Calculated properties

compound; symmetry; functional; remark; energy of formation [eV/atom]
trigonal SrGe2Te3; #164; GGA-PBEsol; -; -0.56
cubic MgCu4Tl intermetallic; #216; HSE; -; -0.04
tetragonal ordered NaIn0.5Ga0.5S2; #82; optB88-vdW; doubtful: it includes the strain energy of another functional's geometry; -1.06
orthorhombic titanium niobium tantalum carbide (TiNb2TaC4); #47; PET-MAD-S 1.6 (machine-learned potential); -; -0.82
monoclinic SnPb4S2Te3; #8; optB86b-vdW; -; -0.48
LiCaBO3; P-1; GGA-PBEsol; -; -2.71
cubic ScPtPdIn intermetallic; #216; optB88-vdW; -; -0.92
hexagonal Au3Sn2In intermetallic; #187; HSE; doubtful: it includes the strain energy of another functional's geometry; 0.08
HfSnS2Te2; P3m1; SCAN; doubtful: it includes the strain energy of another functional's geometry; -0.73
tetragonal PdCuAsO; #129; HSE; -; -0.20
triclinic silver manganese aluminum telluride (AgMnAlTe3); #1; MS-PBEl; doubtful: it includes the strain energy of another functional's geometry; -0.37
BeCd2Zn5S8; R3m; GGA-PBEsol; -; -0.77